First-principles data

DD-r²SCAN gives substitutional niobium on the germanium site in rutile GeO2 (lowest-energy structure taken separately for each charge) (remark: not checked against measurements) a min eig(Pij), elastic dipole tensor, q = +1, EF − E_VBM = 0 (positive for expansion) of 11.2 eV, an intermediate principal value of the elastic dipole tensor (positive = expansive) for charge state +1, Fermi level at the VBM of 12.4 eV and a largest principal value of the elastic dipole tensor in charge state +1 with the Fermi level at the VBM (positive for lattice expansion) of 16.5 eV.

r²SCAN on HSE06 geometries gives substitutional aluminum on the indium site adjacent to substitutional aluminum on the indium site in bixbyite In2O3 (charge +1, spin 1/2, on the In site with 6 O at a mean 2.18 Å and the In site with 6 O at a mean 2.19 Å, about C1 symmetry, nucleus: In with 6 O at 2.17 to 2.22 Å, 3.88 Å from the atom with the most spin) (remark: the isotropic part lacks core polarization) a ¹¹⁵In isotropic hyperfine constant of -52.1 MHz and a b(¹¹⁵In) (A∥ = a + 2b) of 2.10 MHz.

LAK on r²SCAN geometries gives an O atom (bonded to 2 Ga and 2 Zn at 1.92 to 2.04 Å) in amorphous oxide of Ga and Zn in the atomic ratio 1:2 (undefected host, quenched structure no. 6) (remark: such values missed their lab check; a learned potential made the glass) a ¹⁷O quadrupolar coupling constant C_Q of 1.56 MHz.

PBEsol ΔSCF on r²SCAN+rVV10 geometries predicts that an O atom (bonded to C and Si, and to Al of the surface) of intact adsorbed Si(OEt)4 on bare Al(111) slab (areal coverage of 0.91 per square nanometer) (remark: not checked against measurements) has a core-level O 1s binding-energy shift (relative to O bonded to C and Si in gaseous Si(OEt)4, after adding the adsorbate-free surface's work function) of 0.02 eV.

r²SCAN ΔSCF on r²SCAN+rVV10 geometries predicts that a C atom (bonded to H, 2 C and Zr; one of 5 alike) of intact adsorbed ZrCp(NMe2)3 on Si(100)-(2×1):F with F–Si–Si–F dimers (areal coverage of 0.85 per square nanometer) (remark: its lab check passed, but had no case like this; at best metastable, as a reacted form is lower) has a C 1s core ionization energy (relative to the vacuum level of the surface with no adsorbate, calibrated using one experimental peak) of 290.71 eV.

r²SCAN-D4/SMD//B3LYP-D4 with no outer waters and a literature proton hydration energy predicts that the acid dissociation [Pt(C6H5N3)(H2O)3]²⁺ ⇌ [Pt(C6H5N3)(OH)(H2O)2]⁺ + H⁺ in water (ligand, in any protonation state: benzotriazole) (remark: the same calculation in ωB97M-V/SMD missed its lab check; the method's mean absolute error on like measurements is 4.0 log units) has a pKa (25 °C) of -3.0.

r²SCAN ΔSCF predicts that a Si atom (bonded to 3 O at 1.63 to 1.68 Å and 1 N at 1.65 Å; bonded to the added N; 4.6 Å into the amorphous SiO2 from the electrode's outer plane) at N on O's site (4.4 Å into the amorphous SiO2 from the electrode's outer plane) in a stack of Ru(0001)–amorphous SiO2–Ru(0001) junction with O added at an areal density of 1.1 nm⁻² (remark: atoms' shifts narrowly missed their lab check; one small model of the interface; the oxide's binding energies are probably too high) has a Si 2p core-electron binding energy (CEBE) from the Fermi level, with one-line calibration to experiment of 100.92 eV.

ωB97M-V/SMD//B3LYP-D4 predicts that the splitting of the silicon model compound Si(SiH3)2(OH)-SiH3 at the Si-Si bond by NH3 in water (associative pathway, 3 additional explicit waters, etchant concentration 1 mol/L) (remark: this method missed its lab check) has a G(reactant complex) − G(separated reactants) at 25 °C of 20.9 kJ mol⁻¹, a relative Gibbs energy of intermediate 1 (adduct, 25 °C, separated reactants = 0) of 56.5 kJ mol⁻¹, a Gibbs free energy change at 25 °C from the separated reactants to the second intermediate, with the bond broken and a new group bonded to the central atom of 105.7 kJ mol⁻¹, a Gibbs free energy of TS3 (H transfer) relative to the separated reactants at 25 °C of 106.3 kJ mol⁻¹ and a product-complex free energy at 25 °C, referenced to the free reactants of -34.7 kJ mol⁻¹.

ωB97M-V/C-PCM//B3LYP-D4 gives the reaction of Si(OH)3-OPO(OH)2 (phosphosilicate glass model cluster) with H2F3⁻ in water to break the Si–O bond (associative pathway, 3 additional explicit waters, etchant concentration 1 mol/L) (remark: this method missed its lab check) a G(reactant complex) − G(separated reactants) at 25 °C of -18.5 kJ mol⁻¹, a relative Gibbs free energy of TS1 (Si-F bond forming and 4 H transfers, 25 °C, separated reactants set to zero) of 22.8 kJ mol⁻¹, a relative Gibbs energy of intermediate 1 (adduct, 25 °C, separated reactants = 0) of -20.1 kJ mol⁻¹, a Gibbs free energy change from the isolated reactants to the second transition state (involving 2 H transfers) at 25 °C of 17.9 kJ mol⁻¹, a free energy of intermediate 2 (an adduct) with respect to the isolated reactants at 25 °C of -23.4 kJ mol⁻¹ and a ΔG‡ for Si-O cleavage with H transfer via TS3 measured from the separated reactants at 25 °C of -9.1 kJ mol⁻¹.

harmonic transition-state theory on rev-vdW-DF2 gives the reaction Ir(EtCp)(cod)* → Ir(cyclo[C(CHCH3)CHCHCHCH])(cod)* + H* on Ir(211) precovered with 7.7 CO per nm² (1.82 nm² cell, cod: 1,5-cyclooctadiene) (remark: this method missed its lab check on clean surfaces' barriers; any barrier to entering the layer is left out; may be too fast, as any rise to the separated fragments isn't counted) a log10(sr) at 300 °C, with sr the reactive sticking coefficient without blocking by the layer of 0.0.

r²SCAN + T-matrix predicts that substitutional lithium on the gallium site in ZnInGaO4 (space group R3m) (ordered host, defect in charge state -2) (remark: not checked against measurements; the defect's scattering is probably a little low; a charged defect's resonance can depend on the cell's size; the real, disordered material conducts heat much less well) has a f_res,min from the phonon scattering phase shifts, sharp or broad resonance of 2.2 THz.

DFT-LDA predicts that AlN in the NaCl (B1) structure containing 16.7% beryllium and 16.7% germanium on the metal sites (fully relaxed Al32Be8Ge8N48 supercell, one special quasi-random structure) (remark: not checked against measurements) has an a-axis lattice parameter of 4.010 Å.

HSE06 hybrid DFT gives substitutional boron on the aluminum site adjacent to substitutional carbon on the nitrogen site in AlN (charge +2, spin 1/2, about Cs symmetry, nucleus: C with 1 N at 1.53 Å, 1 B at 1.54 Å and 2 Al at 2.33 Å, part of the defect and with the most spin) an A_iso(¹³C) of 70.0 MHz, a dipolar part of the ¹³C hyperfine interaction, (A∥ − A_iso)/2 of 59.4 MHz, a spin density integrated over the atom's Voronoi cell of 0.630 electrons, a s-projected spin magnetization within the atom's PAW sphere of 0.021 electrons and a net p-electron spin within the atom's projector augmented-wave sphere of 0.325 electrons.

r²SCAN+rVV10 predicts that the band of the Hf-N stretch of N bonded to two C and Hf (mixed with the rock of CH3 bonded to N; one mode per cell) at the reacting site after the step Hf(NMe2)4 → Hf(NMe2)3* + NMe2* on bare GaN(10-10) (A_cell = 1.0 nm²) (remark: not checked against measurements; the product may have lower forms) has an integrated IR absorption intensity per cell, polarised along the surface normal of 19 km/mol.

DD-r²SCAN predicts that substitutional tantalum on the aluminum site in alpha-Al2O3 (spin-polarized, total moment 1 μB at charge state -3 and 0 μB at charge state -4, not the lowest-energy structure but a metastable one at charge state -3) (remark: one charge is never the lowest (negative U); an unsure charge correction; such values missed their lab check) has a full width at half maximum of the emission band at 0 K for hole capture at charge -4 of 0.66 eV.

r2SCAN meta-GGA predicts that an O atom (bonded to 3 In; 3.15 Å from the defect) at interstitial H (charge -1; as a hydroxyl; nearest metals In at 2.8 Å, In at 2.8 Å, In at 3.0 Å, In at 3.0 Å and In at 3.2 Å) in amorphous oxide of In and Ga in the atomic ratio 2:1 (remark: not checked against measurements; a learned potential made the glass; metals trap two of the electrons, and in HSE06 such forms are almost never as stable as charge +1; includes a lasting rearrangement of the glass; without the cell's charged background, about 0.2 eV higher per unit of positive charge; with the core hole its sign may differ) has an O 1s binding energy shift in the initial-state approximation, relative to the O mean in the pristine film of 0.30 eV and an initial-state O 1s core-level shift (CLS) from the same atom's binding energy in the pristine structure of 0.11 eV.